r2SCAN+rVV10 predicts that Rh₁₁NiMg₁₀P₂ [Cm, monoclinic] has a density of states N(E) averaged over approximately E_F ± 0.4 eV of 0.308 states/eV per atom.
PBEsol predicts that Zn₃Si₂GeP₆ [C2, monoclinic] has an aggregate compressional wave velocity V_P of 6.558 km/s, a polycrystalline shear wave velocity of 3.759 km/s and a Debye temperature derived from elastic moduli of 466.0 K.
HSE06 predicts that Zn₂La₃(101) surface [I4/mmm, tetragonal] (11.0 Å thick layer) has a density of states N(E) averaged over approximately E_F ± 0.2 eV of 0.835 states/eV per atom.
r2SCAN predicts that a Ti-for-Ga substitution (TiGa) in Ga₂Se₂Te [I4₁md, tetragonal] (1/16 substitution) has a theoretical widest DOS gap near the Fermi level E_F of 0.813 eV and a theoretical HOMO-LUMO energy gap ΔE_HL of 0.634 eV.
MACE-MPA-0 (machine-learned potential) gives a Ti-for-Sc substitution (TiSc) (8-fold site) in Sc₅Ge₃ [P6₃/mcm, hexagonal] (1/20 substitution) a ΔE_sub of 0.34 eV.
r2SCAN gives VTa₄Ge₃ [I4/mcm, tetragonal] an enthalpy of formation of -0.41 eV per atom.
r2SCAN predicts that a neutral H interstitial in Ti3ZnN [P63/mmc] (30-atom cell, from the pure elements) has a ΔE_f of -0.20 eV.
LDA gives a Br-for-Te substitution (BrTe) (site 2 of 3) in ordered PbSe₀.₅Te₀.₅ [Pm, monoclinic] (1/6 substitution) (remark: doubtful: it includes the strain energy of another functional's geometry) a ΔE_sub of -0.98 eV.
PBEsol predicts that Pt₄BaSi₄(100) surface [I4/m, tetragonal] (8.4 Å thick layer) has a γ_surf of 1.35 J/m².
PBEsol gives Ni₅Pd₄CoFe [Cm, monoclinic] a net magnetization of 0.84 μ_B/atom.
HSE06 gives Cu₂Ag₇(100) surface [P1̄, triclinic] (9.6 Å thick layer) (remark: doubtful: a label or description may not fit the structure that was computed) an electron work function of 3.95 eV.
r2SCAN gives Ni₃Pd₃Ge₂Si(101̄0) surface [P6̄2m, hexagonal] (5.4 Å thick layer) a γ_surf of 1.57 J/m².
OFR2 gives Ga₂AuPdSr [Cmme, orthorhombic] a density of states N(E) averaged over approximately E_F ± 0.4 eV of 0.491 states/eV per atom.
rVV10+U gives a Cu-for-Zn substitution (CuZn) in LiNbO3-type ZnGeO₃ [R3c, rhombohedral] (1/8 substitution) a total spin magnetic moment of the cell of 0.998 μ_B and a largest atomic spin magnetic moment of 0.592 μ_B.
r2SCAN gives a (11-20) film of Hf4InC2Sb (about 8 Å thick (on the ordered crystal's own axes), with P for the outermost Sb) an electron work function of 3.65 eV.
PBEsol gives a Pd-for-Ni substitution (PdNi) in NiNa₂H₄ [I4/mmm, tetragonal] (1/9 substitution) a density of states N(E) averaged over approximately E_F ± 0.4 eV of 0.155 states/eV per atom.